Calculated properties

hydroxylated monoclinic ZrO2(-111), with 4.5 bridging OH per nm², surface O atom (bonded to Zr, and to Zr of the adsorbate; 0.6 Å above the adsorbate-free surface's top heavy atom) beside the adsorbed product of the step (O)2Zr(NEtMe)2* + H2O → (O)2Zr(NEtMe)(OH)* + HNEtMe (earlier: Zr(NEtMe)4 binds at O-H and loses NEtMe as HNEtMe, then the grafted group loses NEtMe as HNEtMe to another O-H), coverage 0.75 per nm² / r²SCAN+rVV10 (remark: the product may have lower forms) / d_O-Zr: 2.05 Å / substrate–adsorbate bond distance d(O–Zr): 1.90 Å